non-crystalline Ga-Zn oxide of metal composition Ga:Zn = 1:1, O atom (bonded to 1 Ga and 3 Zn; 3.12 Å from the defect) at interstitial H (charge +1; as a hydroxyl; nearest metals Zn at 2.4 Å, Zn at 2.4 Å, Zn at 2.4 Å, Zn at 2.7 Å and Ga at 2.7 Å) / LAK on r2SCAN geometries (remark: such values missed their lab check; a learned potential made the glass) / ¹⁷O NMR quadrupolar coupling parameter C_Q: -3.15 MHz
non-crystalline In-Zn oxide of metal composition In:Zn = 2:1, O atom (bonded to 3 In and 1 Zn at 1.94 to 2.35 Å) (the higher in coupling of 2 such), quenched structure 3, no defects / r2SCAN (remark: such values missed their lab check; a learned potential made the glass) / ¹⁷O NMR quadrupolar coupling parameter C_Q: 1.98 MHz / electric field gradient asymmetry parameter: 0.42
amorphous multicomponent oxide with In, Ga and Zn cations in a mole ratio of 1:4:1, O atom (neighbours Ga at 1.83 Å (which has 4 O), Zn at 1.95 Å (4 O), Ga at 1.96 Å (3 O); 2.96 Å from the defect) at an O vacancy with one H 2.0 Å away (charge -1; as H on metal; the missing O was bonded to 1 In and 2 Ga; the metals nearest to the vacant site are Ga at 1.5 Å, In at 1.6 Å, Ga at 2.3 Å, Ga at 3.3 Å and Zn at 3.6 Å) / r2SCAN (remark: such values missed their lab check; a learned potential made the glass; metals trap two of the electrons, and in HSE06 such forms are almost never as stable as charge +1) / ¹⁷O NMR quadrupolar coupling parameter C_Q: 6.23 MHz / electric field gradient asymmetry parameter: 0.50
amorphous In-Ga-Zn oxide (In:Ga:Zn = 2:1:2), O atom (bonded to 2 In and 1 Ga; 3.43 Å from the defect) at an O vacancy holding one H (charge +1; as H on metal; the missing O was bonded to 2 In and 1 Zn; nearest metals In at 2.1 Å, Zn at 2.5 Å, Zn at 2.6 Å, In at 2.7 Å and Zn at 3.2 Å) / HSE06 on r2SCAN geometries (remark: such values missed their lab check; a learned potential made the glass) / ¹⁷O NMR quadrupolar coupling parameter C_Q: 5.53 MHz
amorphous multicomponent oxide with In, Ga and Zn cations in a mole ratio of 3:1:1, O atom (bonded to 2 In and 1 Zn; 3.78 Å from the defect) at interstitial H (charge -1; as H on metal; nearest metals Zn at 1.7 Å, In at 1.8 Å, Zn at 2.8 Å, Ga at 3.1 Å and In at 3.2 Å) / r2SCAN (remark: such values missed their lab check; a learned potential made the glass; usually not the lowest form at this charge) / ¹⁷O NMR quadrupolar coupling parameter C_Q: 5.11 MHz / electric field gradient asymmetry parameter: 0.08
amorphous multicomponent oxide with In, Ga and Zn cations in a mole ratio of 1:3:2, O atom (bonded to 2 Ga and 1 Zn; 3.50 Å from the defect) at an O vacancy holding two H (charge +2; as one H on metal and a hydroxyl; the missing O was bonded to 1 Ga and 3 Zn; nearest metals Zn at 1.8 Å, Zn at 1.9 Å, Ga at 2.2 Å, Zn at 2.9 Å and Ga at 3.3 Å) / r2SCAN (remark: such values missed their lab check; a learned potential made the glass) / ¹⁷O NMR quadrupolar coupling parameter C_Q: -4.15 MHz / electric field gradient asymmetry parameter: 0.69
non-crystalline In-Ga oxide of metal composition In:Ga = 1:5, O atom (bonded to 3 Ga; 3.74 Å from the defect) at interstitial H (charge +1; as a hydroxyl; nearest metals Ga at 2.3 Å, Ga at 2.5 Å, Ga at 2.6 Å, Ga at 2.7 Å and Ga at 2.9 Å) / HSE06 on r2SCAN geometries (remark: such values missed their lab check; a learned potential made the glass) / ¹⁷O NMR quadrupolar coupling parameter C_Q: 3.22 MHz
non-crystalline Ga-Zn oxide of metal composition Ga:Zn = 2:1, O atom (bonded to 2 Ga and 1 Zn; to 2 Ga and 2 Zn without the defect; 3.59 Å from the defect) at an O vacancy holding two H (charge 0; as two H on metals; the missing O was bonded to 2 Ga and 2 Zn; nearest metals Zn at 1.7 Å, Ga at 2.0 Å, Ga at 2.2 Å, Zn at 2.4 Å and Zn at 3.5 Å) / LAK on r2SCAN geometries (remark: such values missed their lab check; a learned potential made the glass) / ¹⁷O NMR quadrupolar coupling parameter C_Q: 4.99 MHz
amorphous InGaZnO4 (cooled at 3 K/ps), O atom (bonded to 2 In and 1 Zn; 3.79 Å from the defect) at an O vacancy with one H 3.4 Å away (charge -1; as H on metal; the missing O was bonded to 2 Ga and 2 Zn; the metals nearest to the vacant site are Zn at 1.3 Å, Zn at 1.6 Å, Ga at 2.3 Å, In at 2.8 Å and Ga at 3.2 Å) / LAK on r2SCAN geometries (remark: such values missed their lab check; a learned potential made the glass; it may ionize in a larger cell; metals trap two of the electrons, and in HSE06 such forms are almost never as stable as charge +1) / ¹⁷O NMR quadrupolar coupling parameter C_Q: 4.30 MHz
non-crystalline In-Zn oxide of metal composition In:Zn = 5:1, O atom (bonded to 4 In; 2.73 Å from the defect) at an O vacancy with one H 2.8 Å away (charge -1; as H on metal; the missing O was bonded to 2 In and 1 Zn; the metals nearest to the vacant site are In at 1.8 Å, Zn at 1.9 Å, In at 2.5 Å, Zn at 2.7 Å and In at 3.6 Å) / HSE06 on r2SCAN geometries (remark: such values missed their lab check; a learned potential made the glass; it may ionize in a larger cell; metals trap two of the electrons, and in HSE06 such forms are almost never as stable as charge +1) / ¹⁷O NMR quadrupolar coupling parameter C_Q: 2.26 MHz
non-crystalline In-Zn oxide of metal composition In:Zn = 1:2, O atom (bonded to 2 In and 2 Zn; 2.77 Å from the defect) at an O vacancy holding one H (charge +1; as H on metal; the missing O was bonded to 2 In and 2 Zn; nearest metals Zn at 1.9 Å, In at 2.1 Å, In at 2.2 Å, Zn at 2.7 Å and Zn at 3.4 Å) / LAK on r2SCAN geometries (remark: such values missed their lab check; a learned potential made the glass; includes a lasting rearrangement of the glass) / ¹⁷O NMR quadrupolar coupling parameter C_Q: 2.50 MHz
amorphous multicomponent oxide with In, Ga and Zn cations in a mole ratio of 2:1:3, O atom (bonded to 2 In and 1 Zn; 3.67 Å from the defect) at interstitial H (charge -1; as H on metal; nearest metals Zn at 1.7 Å, In at 1.9 Å, Zn at 2.9 Å, Zn at 3.4 Å and Ga at 3.5 Å) / r2SCAN (remark: such values missed their lab check; a learned potential made the glass; usually not the lowest form at this charge; includes a lasting rearrangement of the glass) / ¹⁷O NMR quadrupolar coupling parameter C_Q: -4.98 MHz / electric field gradient asymmetry parameter: 0.73